Simulation summary

When ordered Zr0.5Hf0.5S1.5Se0.5 (space group P3m1) is calculated with r²SCAN+rVV10, the lowest ω_opt(Γ) (< 0 if imaginary) is 25.81 cm-1.

We ran r²SCAN+D3(BJ)-ATM on Ba2ScNaO4 (space group P4/mmm) (remark: doubtful) and found that its low-frequency dielectric constant is 26.8.

When RbK3Br4F4 (space group Amm2) is calculated with r2SCAN, the electron band mass is 1.22 m₀.

When Ge3Ga3Sb3SeS2 (space group P31m) is calculated with rVV10, the cell volume per atom is 27.2 Å3/atom.

When TiAgCu (space group I4mm) is calculated with PBEsol+SOC, the electronic density of states near the Fermi level (within about 0.2 eV) is 0.646 states/eV per atom, the maximum atom-resolved spin moment is 0.314 μ_B and the magnitude of the largest atomic orbital magnetic moment is 0.003 μ_B.

When Mg2BeHgTe4 (magnesium beryllium mercury telluride) (space group P-42m) is calculated with HSE06, the directionally averaged hole effective mass (harmonic mean) is 0.319 m₀, the polycrystalline shear modulus in the Voigt-Reuss-Hill approximation is 18.25 GPa, the VRH Young's modulus is 47.93 GPa, the highest zone-center phonon frequency of the computed cell is 410.3 cm-1, the excess enthalpy over a mechanical mixture of P-43m Be3HgTe4 and P-43m Mg3HgTe4 is 13.89 meV per atom and the Poisson's ratio (Voigt–Reuss–Hill average) is 0.313.

We ran LDA on CaMg5As4 (space group P-3m1) and found that its C13 is 30.74 GPa, its C33 is 97.34 GPa, its C44 is 34.34 GPa, its Poisson's ratio (Voigt–Reuss–Hill average) is 0.265, its polycrystalline longitudinal sound velocity is 5.342 km/s and its speed of sound (shear waves, polycrystal) is 3.022 km/s.

We ran r²SCAN+D3(BJ) on Ga6Se5S (space group P3m1) (+2.4% uniaxial strain along [1-100], other dimensions held) and found that its lowest ω_opt(Γ) (< 0 if imaginary) is 14.87 cm-1.

We ran MVS on ZnMnF6 (space group R-3) and found that its maximum atom-resolved spin moment is 2.964 μ_B.

When ordered Mg0.5Hg0.5BeTe2 (space group P-42m) is calculated with PBEsol, the calculated E_gap is 0.82 eV.

When Ca2NiAuN (calcium nickel gold nitride) (space group P4/mmm) is calculated with HSE06, the formation energy is -0.62 eV atom⁻¹.

We ran PBEsol on SrInSiH (space group P3m1) and found that its calculated direct band gap is 1.111 eV.